tetragonal strontium magnesium tetrafluoride [#88] by PET-MAD-S 1.6+D3(BJ) (machine-learned potential) (remark: without LO-TO splitting) -> highest zone-center phonon 519 cm-1
orthorhombic KYLuF$_7$ (potassium yttrium lutetium fluoride) [#38] by r²SCAN (remark: doubtful: two programs disagree under PBEsol) -> calculated band gap 6.7 eV
orthorhombic SrYAgSe$_3$ (strontium yttrium silver selenide) [#63] by HISS+SOC -> calculated band gap 2.4 eV
trigonal GeSi$_2$ [#164], at 0.5 gigapascals by r²SCAN -> volume 21 Å³/atom